Relaxed structures from a DFT study of NH2NH adsorbed on Mo(321) precovered with 3.0 (CH3)3CN per nm²

They can include metastable forms and reference structures, such as a clean host or a free molecule. Learned potentials proposed many of the starting structures, and made any amorphous part.

A slab (C20H48Mo99N7), relaxed in rev-vdW-DF2 with the first 45 atoms held:
174
Lattice="13.6343 0 0 -5.9991 12.2436 0 0 0 27.5" pbc="T T F"
Mo 0 0 6
Mo 2.363 1.36 6
Mo 4.727 2.721 6
Mo 7.09 4.081 6
Mo 9.453 5.442 6
Mo -1.818 6.802 6
Mo 0.545 8.162 6
Mo 2.909 9.523 6
Mo 5.272 10.883 6
Mo 9.271 0.291 6.841
Mo 11.635 1.652 6.841
Mo 0.364 3.012 6.841
Mo 2.727 4.373 6.841
Mo 5.09 5.733 6.841
Mo 7.453 7.093 6.841
Mo -3.818 8.454 6.841
Mo -1.454 9.814 6.841
Mo 0.909 11.175 6.841
Mo 4.908 0.583 7.683
Mo 7.272 1.943 7.683
Mo 9.635 3.304 7.683
Mo -1.636 4.664 7.683
Mo 0.727 6.025 7.683
Mo 3.09 7.385 7.683
Mo 5.454 8.745 7.683
Mo 7.817 10.106 7.683
Mo -3.454 11.466 7.683
Mo 0.545 0.875 8.525
Mo 2.909 2.235 8.525
Mo 5.272 3.595 8.525
Mo 7.635 4.956 8.525
Mo 9.998 6.316 8.525
Mo -1.272 7.677 8.525
Mo 1.091 9.037 8.525
Mo 3.454 10.397 8.525
Mo 5.817 11.758 8.525
Mo 9.817 1.166 9.366
Mo 12.18 2.526 9.366
Mo 0.909 3.887 9.366
Mo 3.272 5.247 9.366
Mo 5.636 6.608 9.366
Mo 7.999 7.968 9.366
Mo -3.272 9.328 9.366
Mo -0.909 10.689 9.366
Mo 1.454 12.049 9.366
Mo 3.109 0.113 10.214
Mo 5.452 1.459 10.237
Mo 7.817 2.838 10.217
Mo 10.18 4.192 10.214
Mo -1.089 5.556 10.203
Mo 1.255 6.906 10.205
Mo 3.643 8.271 10.221
Mo 6.001 9.639 10.215
Mo -5.252 11.003 10.216
Mo 1.666 9.932 11.033
Mo 12.391 0.428 11.062
Mo 1.123 1.774 11.064
Mo 3.494 3.127 11.087
Mo 5.845 4.489 11.066
Mo 8.201 5.846 11.074
Mo -3.054 7.228 11.061
Mo -0.729 8.578 11.09
Mo 4.012 11.281 11.065
Mo 10.361 2.046 11.847
Mo 8.026 0.694 11.91
Mo -0.926 3.446 11.901
Mo 1.479 4.79 11.892
Mo 3.841 6.134 11.875
Mo 6.188 7.49 11.908
Mo 8.552 8.861 11.879
Mo -2.697 10.242 11.942
Mo -0.322 11.597 11.898
Mo 10.741 5.057 12.73
Mo 1.855 7.8 12.731
Mo 6.545 10.538 12.741
Mo 6.109 2.344 12.784
Mo 8.407 3.736 12.785
Mo -0.538 6.475 12.835
Mo 4.203 9.148 12.786
Mo -4.706 11.856 12.759
Mo 3.67 1.015 12.888
Mo 12.889 1.278 13.46
Mo 1.529 2.623 13.518
Mo 4.005 3.921 13.53
Mo 8.784 6.699 13.454
Mo -0.081 9.423 13.491
Mo 4.606 12.167 13.471
Mo 6.313 5.306 13.579
Mo 2.19 10.775 13.558
Mo -2.658 8.062 13.688
Mo 8.672 1.508 14.236
Mo 2 5.575 14.211
Mo 6.735 8.231 14.215
Mo -4.692 9.695 14.244
Mo 6.161 0.116 14.296
Mo -0.344 4.234 14.327
Mo 4.207 6.901 14.255
Mo -2.1 10.956 14.277
Mo 10.893 2.913 14.353
N 3.242 2.271 14.594
N -1.134 7.133 14.837
N 5.962 6.62 15.316
N 1.983 12.038 15.303
N -0.246 8.149 15.366
N -3.001 9.48 15.444
H -1.393 6.455 15.569
H 0.673 7.735 15.613
N -1.584 3.691 15.801
H 1.57 0.803 16.092
C 3.324 2.089 16.065
H 5.404 2.8 16.106
H 4.178 10.542 16.057
H -2.875 12.173 16.076
H 5.202 1.018 16.18
H -0.676 8.607 16.18
H 7.118 4.346 16.341
H 10.461 0.033 16.379
H 2.921 4.223 16.393
H 8.264 5.691 16.378
H 1.954 9.53 16.426
C 2.599 0.819 16.484
C 4.781 1.996 16.522
H 1.513 3.16 16.549
H 9.549 7.312 16.543
H 8.237 9.703 16.538
C 6.198 6.284 16.747
C 3.909 11.382 16.72
C 2.396 11.642 16.677
C 2.588 3.242 16.768
H 4.726 4.714 16.845
C 7.358 5.29 16.858
C -3.259 9.29 16.907
H 0.575 10.509 17.014
H 7.441 8.016 17.115
C 1.662 10.36 17.092
H 4.073 6.323 17.25
H -2.421 7.295 17.164
C -3.393 7.802 17.243
C -4.583 10.012 17.233
H -4.482 11.098 17.157
H 8.507 1.476 17.324
H 11.757 1.492 17.338
H 9.859 3.188 17.253
C -1.649 3.656 17.267
H -0.188 2.037 17.413
H 10.221 4.923 17.383
C 4.946 5.655 17.354
H 5.704 8.301 17.407
C 6.523 7.57 17.511
H -1.89 10.909 17.489
C 8.037 0.533 17.648
H 2.59 0.722 17.582
H 4.86 1.995 17.622
H 0.311 4.594 17.555
H -1.055 5.734 17.591
H 6.949 0.689 17.684
C 10.54 3.924 17.71
H 4.243 11.142 17.743
C 12.424 2.262 17.751
H -1.238 9.279 17.788
C -2.155 9.889 17.797
H 2.736 3.208 17.86
C -0.729 4.724 17.884
H 7.587 5.065 17.913
H 1.912 10.084 18.13
H 8.695 9.763 18.246
H 9.876 7.658 18.273
H 5.097 5.447 18.427
H 6.676 7.364 18.583
H 8.39 0.304 18.666
H 10.44 3.861 18.806
H -2.496 9.92 18.845
H 12.396 2.203 18.851
H -0.756 4.671 18.984

A slab (C20H48Mo99N7), relaxed in rev-vdW-DF2 with the first 45 atoms held:
174
Lattice="13.6343 0 0 -5.9991 12.2436 0 0 0 27.5" pbc="T T F"
Mo 0 0 6
Mo 2.363 1.36 6
Mo 4.727 2.721 6
Mo 7.09 4.081 6
Mo 9.453 5.442 6
Mo -1.818 6.802 6
Mo 0.545 8.162 6
Mo 2.909 9.523 6
Mo 5.272 10.883 6
Mo 9.271 0.291 6.841
Mo 11.635 1.652 6.841
Mo 0.364 3.012 6.841
Mo 2.727 4.373 6.841
Mo 5.09 5.733 6.841
Mo 7.453 7.093 6.841
Mo -3.818 8.454 6.841
Mo -1.454 9.814 6.841
Mo 0.909 11.175 6.841
Mo 4.908 0.583 7.683
Mo 7.272 1.943 7.683
Mo 9.635 3.304 7.683
Mo -1.636 4.664 7.683
Mo 0.727 6.025 7.683
Mo 3.09 7.385 7.683
Mo 5.454 8.745 7.683
Mo 7.817 10.106 7.683
Mo -3.454 11.466 7.683
Mo 0.545 0.875 8.525
Mo 2.909 2.235 8.525
Mo 5.272 3.595 8.525
Mo 7.635 4.956 8.525
Mo 9.998 6.316 8.525
Mo -1.272 7.677 8.525
Mo 1.091 9.037 8.525
Mo 3.454 10.397 8.525
Mo 5.817 11.758 8.525
Mo 9.817 1.166 9.366
Mo 12.18 2.526 9.366
Mo 0.909 3.887 9.366
Mo 3.272 5.247 9.366
Mo 5.636 6.608 9.366
Mo 7.999 7.968 9.366
Mo -3.272 9.328 9.366
Mo -0.909 10.689 9.366
Mo 1.454 12.049 9.366
Mo 3.07 0.116 10.2
Mo 5.457 1.467 10.214
Mo 7.824 2.836 10.214
Mo 10.194 4.202 10.225
Mo -1.075 5.555 10.216
Mo 1.272 6.907 10.237
Mo 3.637 8.274 10.207
Mo 5.989 9.628 10.217
Mo -5.271 10.998 10.214
Mo 12.38 0.418 11.041
Mo 3.496 3.127 11.04
Mo 1.109 1.77 11.071
Mo 5.833 4.481 11.062
Mo 8.223 5.867 11.061
Mo -3.055 7.225 11.072
Mo -0.705 8.576 11.087
Mo 1.654 9.935 11.081
Mo 4.013 11.295 11.088
Mo 6.181 7.496 11.835
Mo -0.383 11.61 11.825
Mo 8.007 0.695 11.922
Mo 10.368 2.058 11.896
Mo -0.902 3.432 11.909
Mo 1.487 4.758 11.888
Mo 3.841 6.129 11.911
Mo 8.537 8.877 11.907
Mo -2.708 10.243 11.904
Mo 6.597 10.494 12.737
Mo 3.684 1 12.76
Mo 6.035 2.351 12.757
Mo 8.382 3.727 12.76
Mo 10.761 5.049 12.78
Mo 1.897 7.728 12.751
Mo 4.238 9.163 12.821
Mo -4.729 11.896 12.775
Mo -0.527 6.46 12.864
Mo 1.699 2.618 13.455
Mo 6.421 5.369 13.452
Mo 8.738 6.714 13.454
Mo -2.645 8.107 13.548
Mo -0.201 9.404 13.518
Mo 2.043 10.735 13.524
Mo 4.598 12.129 13.499
Mo 12.86 1.229 13.552
Mo 4.006 3.986 13.579
Mo -0.298 4.11 14.233
Mo 4.529 6.894 14.245
Mo -2.191 11.095 14.21
Mo 6.165 0.135 14.324
Mo 8.549 1.536 14.322
Mo 10.775 2.842 14.282
Mo 1.951 5.561 14.288
Mo -4.575 9.722 14.346
Mo 6.76 8.287 14.36
N -0.873 7.714 14.571
N 3.494 9.86 14.802
N -1.067 2.499 15.317
N 3.733 5.268 15.332
N 4.375 10.866 15.358
H 3.223 9.174 15.524
H 5.278 10.433 15.623
N 7.406 0.806 15.778
N 7.852 9.06 15.83
H 1.45 7.41 15.912
H -1.905 5.678 16.027
H 0.595 5.771 15.995
C -0.72 7.509 16.037
H 0.715 0.558 16.181
H 5.672 3.542 16.182
H 3.94 11.311 16.177
H 1.379 2.195 16.348
H 6.261 5.217 16.3
H -2.837 7.152 16.33
C 0.617 6.838 16.367
H 0.119 9.483 16.431
H 11.995 0.122 16.508
C -1.878 6.651 16.549
H -1.657 9.415 16.528
C -0.762 2.075 16.708
C 4.134 4.984 16.732
C 0.652 1.486 16.773
H 3.298 2.985 16.756
C 5.578 4.477 16.756
C -0.731 8.864 16.763
H 10.841 1.37 17.048
H 4.682 7.058 17.103
C 7.262 0.764 17.239
C 11.874 1.003 17.153
H 5.227 1.558 17.188
H 8.887 7.008 17.225
H 1.65 10.854 17.24
H -0.684 12.021 17.184
C 3.222 3.915 17.339
H -0.165 4.074 17.347
H 2.172 4.243 17.326
C 7.907 8.959 17.296
H 7.497 2.923 17.438
H 7.119 6.932 17.369
H 0.783 6.768 17.453
H 5.738 9.024 17.511
H -3.583 9.297 17.451
H -4.559 10.789 17.516
C 5.767 0.695 17.601
C -0.88 3.289 17.639
H 11.739 3.714 17.593
C 4.043 6.279 17.557
H -1.802 6.481 17.635
H 3.012 6.656 17.594
H 8.995 2.009 17.672
C 8.014 7.478 17.698
H 6.542 10.617 17.667
H 3.058 11.86 17.727
H 0.946 1.267 17.814
H 5.906 4.299 17.793
C -4.516 9.735 17.834
C 1.964 11.752 17.794
C 7.913 2.006 17.867
H -0.67 8.726 17.856
C 6.623 9.548 17.905
H 12.048 0.712 18.201
H 3.507 3.7 18.382
H 4.39 6.113 18.589
H 5.622 0.68 18.694
H -0.666 3.002 18.681
H 8.106 7.377 18.792
H -4.486 9.703 18.935
H 1.72 11.611 18.86
H 7.758 2.019 18.959
H 6.628 9.439 19.002

A slab (C20H48Mo99N7), relaxed in rev-vdW-DF2 with the first 45 atoms held:
174
Lattice="13.6343 0 0 -5.9991 12.2436 0 0 0 27.5" pbc="T T F"
Mo 0 0 6
Mo 2.363 1.36 6
Mo 4.727 2.721 6
Mo 7.09 4.081 6
Mo 9.453 5.442 6
Mo -1.818 6.802 6
Mo 0.545 8.162 6
Mo 2.909 9.523 6
Mo 5.272 10.883 6
Mo 9.271 0.291 6.841
Mo 11.635 1.652 6.841
Mo 0.364 3.012 6.841
Mo 2.727 4.373 6.841
Mo 5.09 5.733 6.841
Mo 7.453 7.093 6.841
Mo -3.818 8.454 6.841
Mo -1.454 9.814 6.841
Mo 0.909 11.175 6.841
Mo 4.908 0.583 7.683
Mo 7.272 1.943 7.683
Mo 9.635 3.304 7.683
Mo -1.636 4.664 7.683
Mo 0.727 6.025 7.683
Mo 3.09 7.385 7.683
Mo 5.454 8.745 7.683
Mo 7.817 10.106 7.683
Mo -3.454 11.466 7.683
Mo 0.545 0.875 8.525
Mo 2.909 2.235 8.525
Mo 5.272 3.595 8.525
Mo 7.635 4.956 8.525
Mo 9.998 6.316 8.525
Mo -1.272 7.677 8.525
Mo 1.091 9.037 8.525
Mo 3.454 10.397 8.525
Mo 5.817 11.758 8.525
Mo 9.817 1.166 9.366
Mo 12.18 2.526 9.366
Mo 0.909 3.887 9.366
Mo 3.272 5.247 9.366
Mo 5.636 6.608 9.366
Mo 7.999 7.968 9.366
Mo -3.272 9.328 9.366
Mo -0.909 10.689 9.366
Mo 1.454 12.049 9.366
Mo 3.088 0.11 10.237
Mo 5.446 1.48 10.217
Mo 7.816 2.83 10.211
Mo 10.177 4.197 10.213
Mo -1.104 5.553 10.2
Mo 1.272 6.904 10.228
Mo 3.639 8.275 10.219
Mo 6.011 9.644 10.227
Mo -5.258 10.998 10.212
Mo 8.207 5.858 11.031
Mo -0.682 8.567 11.039
Mo 12.397 0.415 11.069
Mo 1.114 1.772 11.096
Mo 3.462 3.148 11.088
Mo 5.841 4.491 11.07
Mo -3.068 7.213 11.062
Mo 1.65 9.925 11.071
Mo 4.038 11.312 11.064
Mo 7.994 0.694 11.847
Mo 10.345 2.075 11.905
Mo -0.908 3.416 11.86
Mo 1.415 4.784 11.879
Mo 3.8 6.136 11.912
Mo 6.182 7.478 11.891
Mo 8.546 8.873 11.9
Mo -2.694 10.209 11.887
Mo -0.346 11.567 11.914
Mo 8.383 3.703 12.745
Mo 3.736 0.963 12.781
Mo 6.05 2.353 12.765
Mo 10.722 5.086 12.75
Mo -0.496 6.414 12.759
Mo 1.852 7.772 12.789
Mo 4.191 9.163 12.758
Mo 6.574 10.482 12.777
Mo -4.697 11.899 12.85
Mo 6.358 5.315 13.439
Mo -2.482 8.068 13.438
Mo 12.822 1.314 13.539
Mo 1.624 2.594 13.517
Mo 3.912 3.983 13.481
Mo 8.689 6.672 13.518
Mo 2.238 10.812 13.459
Mo 4.546 12.158 13.452
Mo -0.168 9.421 13.582
Mo 6.307 0.154 14.234
Mo -4.479 9.55 14.225
Mo 10.895 2.91 14.332
Mo -0.453 4.328 14.32
Mo 4.364 6.965 14.331
Mo 6.607 8.265 14.263
Mo -2.221 10.991 14.296
Mo 8.527 1.541 14.354
Mo 2.01 5.625 14.459
N 0.944 0.889 14.573
N 8.397 7.921 15.294
N -0.41 10.702 15.313
N 9.685 2.272 15.806
N 3.214 6.44 15.846
H 3.275 0.588 15.879
H 7.654 10.939 15.912
C 1.097 0.593 16.023
N 0.675 4.937 15.983
H -3.523 11.144 15.98
H 10.414 6.201 16.051
H -0.613 6.539 16.129
H 1.648 9.084 16.138
N -0.616 5.515 16.202
H 2.145 10.796 16.212
H 12.633 0.091 16.26
H 8.103 5.416 16.274
H -2.802 7.914 16.318
C -3.532 12.222 16.334
C 7.619 11.89 16.476
H 0.045 2.386 16.615
H 1.835 2.559 16.557
C -3.406 7.074 16.7
C 8.743 7.45 16.658
C 1.517 10.024 16.698
C 0.048 10.462 16.707
C 1.003 1.889 16.838
H 0.946 4.349 16.774
H -0.717 8.442 16.786
H 6.466 0.328 17
H -1.088 5.183 17.049
C 7.916 6.213 17.014
H 6.842 6.437 17.001
H 5.252 7.678 16.979
H 5.095 5.055 17.142
C 9.641 2.27 17.271
C 3.449 6.486 17.297
H 9.284 0.125 17.385
H 7.497 1.921 17.359
H 7.942 3.634 17.378
H 10.419 4.292 17.449
H 3.822 8.638 17.395
C -0.8 9.374 17.366
H -1.861 9.664 17.391
H -3.353 12.16 17.419
H 11.003 0.576 17.461
H 11.672 3.008 17.504
H 3.518 4.315 17.473
H -4.529 9.444 17.463
C -0.087 11.764 17.509
C 4.348 7.698 17.611
H 7.413 8.9 17.605
H 7.694 11.671 17.553
H -1.137 12.075 17.594
C 8.228 2.643 17.747
C 4.159 5.181 17.705
H -3.083 6.846 17.731
H 1.492 7.388 17.668
C 8.463 8.573 17.666
H 1.892 9.884 17.726
C 9.993 0.863 17.785
C 10.654 3.285 17.826
H 1.061 1.676 17.918
H 8.183 5.843 18.017
C 2.153 6.635 18.116
H 1.604 5.687 18.193
H -0.464 9.18 18.398
H 0.33 11.653 18.523
H 4.662 7.697 18.667
H 8.662 8.231 18.694
H 8.17 2.64 18.848
H 4.384 5.176 18.784
H 9.954 0.832 18.886
H 10.63 3.306 18.928
H 2.396 6.955 19.142

A slab (C20H48Mo99N7), relaxed in rev-vdW-DF2 with the first 45 atoms held:
174
Lattice="13.6343 0 0 -5.9991 12.2436 0 0 0 27.5" pbc="T T F"
Mo 0 0 6
Mo 2.363 1.36 6
Mo 4.727 2.721 6
Mo 7.09 4.081 6
Mo 9.453 5.442 6
Mo -1.818 6.802 6
Mo 0.545 8.162 6
Mo 2.909 9.523 6
Mo 5.272 10.883 6
Mo 9.271 0.291 6.841
Mo 11.635 1.652 6.841
Mo 0.364 3.012 6.841
Mo 2.727 4.373 6.841
Mo 5.09 5.733 6.841
Mo 7.453 7.093 6.841
Mo -3.818 8.454 6.841
Mo -1.454 9.814 6.841
Mo 0.909 11.175 6.841
Mo 4.908 0.583 7.683
Mo 7.272 1.943 7.683
Mo 9.635 3.304 7.683
Mo -1.636 4.664 7.683
Mo 0.727 6.025 7.683
Mo 3.09 7.385 7.683
Mo 5.454 8.745 7.683
Mo 7.817 10.106 7.683
Mo -3.454 11.466 7.683
Mo 0.545 0.875 8.525
Mo 2.909 2.235 8.525
Mo 5.272 3.595 8.525
Mo 7.635 4.956 8.525
Mo 9.998 6.316 8.525
Mo -1.272 7.677 8.525
Mo 1.091 9.037 8.525
Mo 3.454 10.397 8.525
Mo 5.817 11.758 8.525
Mo 9.817 1.166 9.366
Mo 12.18 2.526 9.366
Mo 0.909 3.887 9.366
Mo 3.272 5.247 9.366
Mo 5.636 6.608 9.366
Mo 7.999 7.968 9.366
Mo -3.272 9.328 9.366
Mo -0.909 10.689 9.366
Mo 1.454 12.049 9.366
Mo 3.088 0.11 10.237
Mo 5.446 1.48 10.217
Mo 7.816 2.83 10.211
Mo 10.177 4.197 10.213
Mo -1.104 5.553 10.2
Mo 1.272 6.904 10.228
Mo 3.639 8.275 10.219
Mo 6.011 9.644 10.227
Mo -5.258 10.998 10.212
Mo 8.206 5.858 11.032
Mo -0.682 8.567 11.039
Mo 12.397 0.415 11.069
Mo 1.114 1.772 11.096
Mo 3.462 3.148 11.088
Mo 5.841 4.491 11.07
Mo -3.068 7.213 11.062
Mo 1.65 9.925 11.071
Mo 4.038 11.312 11.064
Mo 7.994 0.694 11.847
Mo 10.345 2.075 11.905
Mo -0.908 3.416 11.86
Mo 1.415 4.784 11.879
Mo 3.8 6.136 11.912
Mo 6.183 7.478 11.892
Mo 8.546 8.873 11.9
Mo -2.694 10.209 11.887
Mo -0.346 11.567 11.914
Mo 8.383 3.703 12.745
Mo 10.722 5.086 12.75
Mo 3.736 0.963 12.781
Mo 6.049 2.353 12.766
Mo -0.496 6.414 12.759
Mo 1.853 7.772 12.789
Mo 4.191 9.163 12.758
Mo 6.574 10.482 12.778
Mo -4.697 11.899 12.85
Mo 6.358 5.315 13.44
Mo -2.482 8.067 13.438
Mo 12.822 1.314 13.539
Mo 1.624 2.594 13.517
Mo 3.912 3.983 13.481
Mo 8.688 6.672 13.518
Mo 2.238 10.812 13.459
Mo 4.546 12.157 13.452
Mo -0.168 9.421 13.583
Mo 6.307 0.153 14.235
Mo -4.479 9.55 14.225
Mo 10.895 2.91 14.332
Mo -0.453 4.328 14.32
Mo 4.364 6.964 14.331
Mo 6.607 8.264 14.264
Mo -2.221 10.991 14.295
Mo 8.527 1.54 14.353
Mo 2.01 5.625 14.459
N 0.944 0.889 14.573
N 8.398 7.92 15.294
N -0.412 10.702 15.314
N 9.686 2.27 15.805
N 3.214 6.439 15.846
H 3.276 0.588 15.878
H 7.651 10.944 15.914
C 1.099 0.594 16.023
N 0.675 4.938 15.983
H -3.524 11.144 15.978
H 10.398 6.177 16.051
H -0.614 6.537 16.13
H 1.633 9.07 16.144
N -0.616 5.513 16.203
H 2.142 10.778 16.215
H 12.634 0.099 16.265
H 8.075 5.424 16.283
H -2.796 7.887 16.304
C -3.531 12.221 16.333
C 7.62 11.894 16.478
H 0.05 2.389 16.615
H 1.84 2.56 16.554
C -3.409 7.056 16.694
C 8.745 7.451 16.658
C 1.508 10.011 16.703
C 0.041 10.46 16.708
C 1.008 1.892 16.837
H 0.948 4.35 16.773
H -0.732 8.444 16.789
H 6.479 0.322 17.003
C 7.905 6.225 17.023
H 6.835 6.464 17.02
H 5.245 7.691 16.974
H 5.105 5.062 17.136
H -1.087 5.181 17.051
H 7.49 1.943 17.344
C 9.641 2.259 17.27
C 3.451 6.484 17.297
H 9.254 0.118 17.375
H 10.979 0.544 17.445
H 7.964 3.647 17.394
H 3.81 8.639 17.401
C -0.815 9.378 17.366
H -1.875 9.672 17.384
H -3.352 12.158 17.418
H 11.68 2.975 17.509
H 3.532 4.314 17.47
H 10.439 4.271 17.464
H -4.503 9.445 17.452
C -0.085 11.764 17.509
C 4.343 7.701 17.611
H 7.435 8.916 17.608
H 7.696 11.675 17.556
H -1.132 12.086 17.588
C 8.232 2.646 17.747
C 4.169 5.182 17.701
H -3.083 6.832 17.726
H 1.488 7.372 17.673
C 8.482 8.581 17.664
H 1.879 9.871 17.732
C 9.976 0.845 17.776
C 10.665 3.259 17.833
H 1.067 1.679 17.917
H 8.176 5.853 18.025
C 2.156 6.624 18.119
H 1.615 5.671 18.198
H -0.485 9.185 18.4
H 0.325 11.649 18.525
H 4.663 7.698 18.666
H 8.686 8.241 18.692
H 8.17 2.626 18.848
H 4.396 5.177 18.78
H 9.941 0.808 18.877
H 10.64 3.272 18.935
H 2.4 6.947 19.144

A slab (C20H45Mo99N5), relaxed in rev-vdW-DF2 with the first 45 atoms held:
169
Lattice="13.6343 0 0 -5.9991 12.2436 0 0 0 27.5" pbc="T T F"
Mo 0 0 6
Mo 2.363 1.36 6
Mo 4.727 2.721 6
Mo 7.09 4.081 6
Mo 9.453 5.442 6
Mo -1.818 6.802 6
Mo 0.545 8.162 6
Mo 2.909 9.523 6
Mo 5.272 10.883 6
Mo 9.271 0.291 6.841
Mo 11.635 1.652 6.841
Mo 0.364 3.012 6.841
Mo 2.727 4.373 6.841
Mo 5.09 5.733 6.841
Mo 7.453 7.093 6.841
Mo -3.818 8.454 6.841
Mo -1.454 9.814 6.841
Mo 0.909 11.175 6.841
Mo 4.908 0.583 7.683
Mo 7.272 1.943 7.683
Mo 9.635 3.304 7.683
Mo -1.636 4.664 7.683
Mo 0.727 6.025 7.683
Mo 3.09 7.385 7.683
Mo 5.454 8.745 7.683
Mo 7.817 10.106 7.683
Mo -3.454 11.466 7.683
Mo 0.545 0.875 8.525
Mo 2.909 2.235 8.525
Mo 5.272 3.595 8.525
Mo 7.635 4.956 8.525
Mo 9.998 6.316 8.525
Mo -1.272 7.677 8.525
Mo 1.091 9.037 8.525
Mo 3.454 10.397 8.525
Mo 5.817 11.758 8.525
Mo 9.817 1.166 9.366
Mo 12.18 2.526 9.366
Mo 0.909 3.887 9.366
Mo 3.272 5.247 9.366
Mo 5.636 6.608 9.366
Mo 7.999 7.968 9.366
Mo -3.272 9.328 9.366
Mo -0.909 10.689 9.366
Mo 1.454 12.049 9.366
Mo 3.075 0.116 10.202
Mo 5.454 1.469 10.216
Mo 7.825 2.835 10.219
Mo 10.194 4.203 10.232
Mo -1.078 5.553 10.216
Mo 1.27 6.908 10.236
Mo 3.632 8.28 10.214
Mo 6.001 9.632 10.213
Mo -5.27 10.996 10.218
Mo 12.393 0.417 11.042
Mo 3.493 3.128 11.037
Mo 1.11 1.772 11.068
Mo 5.834 4.484 11.067
Mo 8.22 5.87 11.067
Mo -3.056 7.222 11.075
Mo -0.702 8.57 11.096
Mo 1.651 9.939 11.086
Mo 4.028 11.295 11.066
Mo 6.176 7.494 11.848
Mo -0.381 11.595 11.831
Mo 7.987 0.693 11.909
Mo 10.364 2.036 11.903
Mo -0.904 3.431 11.912
Mo 1.482 4.767 11.89
Mo 3.834 6.125 11.915
Mo 8.534 8.878 11.913
Mo -2.701 10.238 11.906
Mo 6.571 10.505 12.75
Mo 3.676 0.999 12.757
Mo 6.029 2.348 12.754
Mo 8.371 3.723 12.765
Mo 10.755 5.043 12.788
Mo 1.916 7.761 12.786
Mo 4.23 9.157 12.769
Mo -4.726 11.896 12.773
Mo -0.52 6.459 12.858
Mo 4.536 12.12 13.445
Mo 12.877 1.233 13.539
Mo 1.692 2.622 13.451
Mo 6.416 5.372 13.459
Mo 8.731 6.713 13.461
Mo -2.634 8.094 13.549
Mo -0.194 9.409 13.529
Mo 2.131 10.761 13.467
Mo 4.009 3.986 13.562
Mo -0.301 4.103 14.243
Mo 4.483 6.951 14.241
Mo -2.186 11.091 14.22
Mo 6.139 0.126 14.316
Mo 8.522 1.507 14.328
Mo 10.771 2.813 14.275
Mo 1.95 5.548 14.295
Mo 6.702 8.336 14.345
Mo -4.559 9.709 14.333
N -0.863 7.71 14.57
N -1.076 2.485 15.309
N 3.762 5.246 15.298
N 7.351 0.793 15.768
N 7.889 9.034 15.789
H 1.469 7.42 15.904
H -1.866 5.639 16.006
H 0.626 5.763 16
C -0.707 7.488 16.035
H 0.557 0.407 16.125
H 5.773 3.503 16.12
H 6.305 5.21 16.158
H -2.821 7.092 16.336
H 11.704 0.178 16.444
H 1.355 1.976 16.369
C 0.642 6.836 16.358
C -1.851 6.606 16.539
H -1.679 9.37 16.544
H 0.101 9.468 16.452
H 3.423 2.892 16.627
C -0.8 2.019 16.695
C 5.663 4.458 16.66
C 4.201 4.92 16.679
C 0.56 1.315 16.751
C -0.742 8.835 16.773
H 1.884 10.683 16.928
C 11.736 1.043 17.126
H 10.753 1.536 17.085
H 4.671 7.003 17.124
H 3.285 11.754 17.136
C 7.361 0.541 17.214
H -0.5 11.64 17.175
C 3.334 3.794 17.254
H -0.031 3.954 17.344
H 2.274 4.092 17.277
H 7.036 6.964 17.327
H 8.813 7.015 17.314
C 7.857 8.979 17.256
H 5.678 9.114 17.297
H 0.813 6.774 17.444
H 6.512 10.676 17.448
H 5.284 1.134 17.512
H -3.636 9.257 17.54
H -4.565 10.78 17.481
C 2.259 11.559 17.48
H 8.913 2.032 17.571
C -0.807 3.23 17.638
H -1.783 3.737 17.61
C 4.074 6.178 17.552
H -1.763 6.422 17.622
H 3.029 6.512 17.614
C 5.929 0.263 17.703
H 6.043 4.334 17.686
C 7.911 7.509 17.706
C 6.548 9.621 17.744
H 0.81 1.03 17.786
H 7.262 2.627 17.827
C -4.578 9.739 17.841
H -0.678 8.688 17.864
C 7.921 1.762 17.959
H 11.903 0.686 18.155
H 3.648 3.543 18.28
H 4.44 5.988 18.574
H 2.283 11.319 18.555
H -0.606 2.916 18.675
H 5.916 0.047 18.783
H 7.92 7.439 18.806
H 6.468 9.557 18.842
H -4.623 9.751 18.942
H 8.012 1.549 19.036
